DFT results

PBEsol predicts that F4 Na1 V1 in P21/c has a net magnetic moment μ of 0.33 μ_B/atom.
MS-B86bl gives Cu3 Pd2 in C2/m a density of states within about 0.4 eV of the Fermi energy of 0.454 states/eV per atom.
PBEsol predicts that Pd1 Rb2 S1 Se1 in Cmc21 has an arithmetic mean of the Voigt and Reuss shear moduli of 10.43 GPa, a Hill-averaged Young's modulus of 28.17 GPa, a ν_VRH of 0.351, a polycrystalline longitudinal sound velocity of 3.139 km/s and a shear sound speed (polycrystalline) of 1.505 km/s.
PET-OMat-S (machine-learned potential) predicts that Al1 Cr3 Y2 in R-3m has an E_f of 0.14 eV per atom.
r²SCAN gives a germanium atom occupying a nitrogen lattice site (Ge_N) (site 4 of 6) in Mo1 N3 Sr1 in P1 (substituted fraction x = 1/18) a cell length a of 3.666 Å, a unit cell dimension b of 6.440 Å, a cell parameter along the c axis of 6.858 Å, a mean separation between the doped site and its nearest neighbour (NN) of 2.303 Å and a relative variation of the volume per atom of 4.796 %.
r²SCAN gives Nb1 Pd1 Zr2 in P4/mmm an E_f of -0.35 eV per atom.
r²SCAN predicts that TiNbRu2 in P4/mmm has a density of states within about 0.2 eV of the Fermi energy of 0.768 states/eV per atom.
PBEsol gives a silicon atom occupying a bismuth lattice site (Si_Bi) in tetragonal zircon BiVO4 (substituted fraction x = 1/6) an energy of substitution of -0.32 eV.
r²SCAN predicts that Ir substituting for Ge in GeS2 in I-42d (25% Ir) has a cell length a of 5.873 Å, a cell parameter along the c axis of 8.472 Å, a mean dopant-site bond length (CN = 4) of 2.224 Å and a relative variation of the volume per atom of 0.496 %.
r²SCAN predicts that H1 O1 S1 Y1 in P21/m has a cell length a of 5.456 Å, a unit cell dimension b of 3.923 Å and a cell parameter along the c axis of 6.329 Å.
PBEsol gives neutral antisite zinc on the cadmium sublattice (Zn_Cd) in Cd2 Hg1 S4 Zn1 in Pmm2 (32-atom cell, μ_i = μ_i(pure element)) an E_f of -0.30 eV.
HSE12s gives the C1 Ge1 Si1 Sn1(010) surface in Pmm2 (film thickness 9.4 Å) (remark: doubtful: it includes the strain energy of another functional's geometry) a surface energy σ of 1.31 J/m².
LDA gives a neutral aluminum vacancy (V_Al) (site 1 of 4) in Al4 Cu1 Ni2 in R3m (28-atom cell, μ_i = μ_i(pure element)) (remark: doubtful: it includes the strain energy of another functional's geometry) an E_f of 1.91 eV.
r²SCAN gives a germanium atom occupying a carbon lattice site (Ge_C) (next to 3 Nb and 1 Si) in C4 Mo2 Nb1 Si1 in P3m1 (substituted fraction x = 1/16) a density of states within about 0.4 eV of the Fermi energy of 0.488 states/eV per atom.
HISS+SOC predicts that the O6 Sb1 Sr2 Y1(010) surface in P21/c (film thickness 5.9 Å) has a calculated direct gap E_g,dir of 4.588 eV.
TASK predicts that the O1 S1 U1(100) surface in P4/nmm (film thickness 9.4 Å) (remark: doubtful) has a density of states within about 0.2 eV of the Fermi energy of 0.531 states/eV per atom and a spin polarisation in the vicinity of the Fermi level of 100 %.